Simulation summary

Task: estimate the transition-state theory on ωB97M-V//r²SCAN+rVV10 with a CCSD(T) cluster correction result for the etch step (*O)3Si(OH) + HF(g) → (*O)3SiF + H2O(g) (HF replacing OH) on a-SiO2, surface OH number density = 4.1 per nm² (site with one Si atom initially bonded to four O atoms (1.59, 1.61, 1.64, 1.65 Å), 1.45 nm² surface cell) (remark: r2SCAN+rVV10 missed its lab check on barriers; a lower path may exist; one patch of a glass that a learned potential made; one site of one small amorphous model; the surface is metastable, as it has a lower form).
Answer: log10(rate/s⁻¹) per free site, from the gas at 1 Torr and 25 °C -14.8, log10(rate/s⁻¹) per free site, from the gas at 1 Torr and 250 °C -7.5, log10(rate/s⁻¹) per free site, from the gas at 1 Torr and 600 °C -3.5, log10 of the unimolecular rate constant in s⁻¹ at 25 °C, adsorbed state to transition state -13.9, log10 of the unimolecular rate constant in s⁻¹ at 250 °C, adsorbed state to transition state -2.5 and log10 of the unimolecular rate constant in s⁻¹ at 600 °C, adsorbed state to transition state 3.6

Q: What does transition-state theory on HSE06-D3(BJ)//r²SCAN+rVV10 give for the etch step (*Ge)(*GeH)(*Si)SiF + HF(g) → (*GeH)(*Si)SiF2 + *GeH (HF breaking the Si-Ge back bond) on Si0.5Ge0.5(100)-(2×1), with one H on each dimer atom (at the Si that starts bonded to F at 1.61, Si at 2.36, Ge at 2.39 and Ge at 2.46 Å, whose 2.39 Å bond breaks, 1.22 nm² cell) (remark: r2SCAN+rVV10 missed its lab check on barriers; one random arrangement of the alloy)?
A: The log10(r/s⁻¹) for barrier crossing per vacant site from the gas at 1 Torr and 25 °C is -17.6, the log10(r/s⁻¹) for barrier crossing per vacant site from the gas at 1 Torr and 250 °C is -8.8, the log10(r/s⁻¹) for barrier crossing per vacant site from the gas at 1 Torr and 600 °C is -4.0, the common logarithm of the rate coefficient in s⁻¹ for crossing the barrier from the adsorbed state at 25 °C is -13.2, the common logarithm of the rate coefficient in s⁻¹ for crossing the barrier from the adsorbed state at 250 °C is -2.3 and the common logarithm of the rate coefficient in s⁻¹ for crossing the barrier from the adsorbed state at 600 °C is 3.5.

Task: estimate the transition-state theory on HSE06-D3(BJ)//r²SCAN+rVV10 result for the reaction Ge2H6(g) → Ge2H5* + H* (dissociative adsorption) at the two atoms of one dimer (bare Si and bare Si) on Si(001) 2x1 (rest of the surface covered with Cl) (in-plane supercell area of 2.36 nm²) (remark: r2SCAN+rVV10 missed its lab check on barriers).
Answer: log10(r/s⁻¹) per free site from the gas at 1 Torr and 1000 °C 4.3, common logarithm of the rate coefficient in s⁻¹ for reaction from the adsorbed state at T = 400 °C 10.8, common logarithm of the rate coefficient in s⁻¹ for reaction from the adsorbed state at T = 600 °C 11.3, common logarithm of the rate coefficient in s⁻¹ for reaction from the adsorbed state at T = 800 °C 11.6 and common logarithm of the rate coefficient in s⁻¹ for reaction from the adsorbed state at T = 1000 °C 11.8

Task: estimate the transition-state theory on rev-vdW-DF2//r²SCAN+rVV10 result for the etch step NF3(g) → F (on 1 In) + NF2 (on 1 P) (NF3 breaking its N-F bond) on InP (110) surface, no adsorbates (surface area of 1.47 nm² per cell) (remark: not checked against measurements).
Answer: log10(rate/s⁻¹) per free site, from the gas at 1 Torr and 25 °C 3.5, log10(rate/s⁻¹) per free site, from the gas at 1 Torr and 250 °C 3.0 and log10(rate/s⁻¹) per free site, from the gas at 1 Torr and 600 °C 3.0

Task: estimate the transition-state theory on r²SCAN+rVV10 result for the reaction N-H* + HfCl4 → N-HfCl3* + HCl (first ligand exchange) on beta-Si3N4 (0001) surface, 6.0 NH2/nm² + 6.0 NH/nm² (A = 1.50 nm² per surface cell) (remark: this method missed its lab check on barriers; a lower path may exist; the products lie above the transition state).
Answer: log10(rate/s⁻¹) per free site from the gas at 1 Torr, 400 °C 4.2

Q: What does transition-state theory on ωB97M-V//r²SCAN+rVV10 with a CCSD(T) cluster correction give for the reaction BCl3(g) + H* → BCl2* + HCl(g) (exchange with a surface group; the two bonds swap partners) at a surface Ge atom on H-terminated Ge(110) (A = 1.36 nm² per surface cell) (remark: not checked against measurements)?
A: The log10(rate/s⁻¹) per free site from the gas at 1 Torr, 300 °C is -12.8, the log10(rate/s⁻¹) per free site from the gas at 1 Torr, 400 °C is -10.5, the log10(rate/s⁻¹) per free site from the gas at 1 Torr, 500 °C is -8.8, the log10 of the rate coefficient in s⁻¹ for crossing the barrier out of the adsorbed state at 300 °C is -4.7, the log10 of the rate coefficient in s⁻¹ for crossing the barrier out of the adsorbed state at 400 °C is -2.1 and the log10 of the rate coefficient in s⁻¹ for crossing the barrier out of the adsorbed state at 500 °C is -0.3.